Calculated properties

* SrCF (C2/m), -3% biaxial strain in the (001) plane: PET-MAD-S 1.6 (machine-learned potential) strain energy per atom 10.45 meV/atom, mean in-plane normal stress in the tension-positive convention -3.281 GPa
* Cr2B (Fddd), +2.4% biaxial strain in the (001) plane: SevenNet-l3i5 (machine-learned potential) strain energy per atom 17.31 meV/atom, mean in-plane normal stress in the tension-positive convention 11.79 GPa
* Te3As4 (R-3m), -3% uniaxial strain along [0001]: rev-vdW-DF2 strain energy per atom 3.105 meV/atom, uniaxial stress σ (positive in tension) -1.261 GPa
* Mg-Y compound MgY₂ (I4/mmm), (100) biaxial strain, ε_∥ = +2.25%, ε_⊥ = 0: MEAM (force field) strain energy per atom 8.212 meV/atom, mean in-plane normal stress in the tension-positive convention 1.927 GPa
* HfSn₂TiS₈ (hafnium tin titanium sulfide) (C2/m), +3.6% (001) biaxial strain: WC strain energy per atom 13.99 meV/atom, mean in-plane normal stress in the tension-positive convention 2.853 GPa
* Zn₃Hg₂S₄Te (Imm2), -1.6% (001) biaxial strain: r²SCAN strain energy per atom 2.629 meV/atom, mean in-plane normal stress in the tension-positive convention -1.087 GPa
* C₅H₄F₂OS₂ (C2/c), (100) biaxial strain, ε_∥ = +1.5%, ε_⊥ = 0: r2SCAN+rVV10 strain energy per atom 0.518 meV/atom, mean in-plane normal stress in the tension-positive convention 0.404 GPa
* monoclinic SrAl₂O₄, (100) biaxial strain, ε_∥ = -1.5%, ε_⊥ = 0: rigid-ion Morse (force field) strain energy per atom 2.787 meV/atom, mean in-plane normal stress in the tension-positive convention -2.354 GPa
* CrF6 (R-3), +1.5% biaxial strain in the (11-20) plane: r2SCAN+rVV10 strain energy per atom -0.107 meV/atom, mean in-plane normal stress in the tension-positive convention 0.584 GPa
* Co-Cu compound Co₅Cu₃ (R3̄m), +1.5% (0001) biaxial strain: EAM (force field) strain energy per atom 4.801 meV/atom, mean in-plane normal stress in the tension-positive convention 4.272 GPa
* Ti₃PtS₈ (titanium platinum sulfide) (R3̄m), +1.5% (0001) biaxial strain: r2SCAN+D3(BJ) strain energy per atom 3.756 meV/atom, mean in-plane normal stress in the tension-positive convention 2.217 GPa
* NaBaLaBr₆ (sodium barium lanthanum bromide) (P3), +0.5% (0001) biaxial strain: PET-MAD-S 1.6 (machine-learned potential) strain energy per atom 0.206 meV/atom, mean in-plane normal stress in the tension-positive convention 0.213 GPa
* Sr-Hg-Ga compound SrHg₂Ga₂ (P4/nmm), +1% (110) biaxial strain: PBEsol strain energy per atom 1.369 meV/atom, mean in-plane normal stress in the tension-positive convention 0.999 GPa
* WAs2 (C2/m), +1.2% biaxial strain in the (100) plane: PET-MAD-S 1.6 (machine-learned potential) strain energy per atom 3.449 meV/atom, mean in-plane normal stress in the tension-positive convention 2.748 GPa
* V2CoNiSi2 (P-4m2), -0.5% biaxial strain in the (001) plane: MACE-MPA-0 (machine-learned potential) strain energy per atom 0.542 meV/atom, mean in-plane normal stress in the tension-positive convention -1.263 GPa
* RuGa2 (Fddd), +0.5% biaxial strain in the (001) plane: PBEsol strain energy per atom 0.508 meV/atom, mean in-plane normal stress in the tension-positive convention 1.521 GPa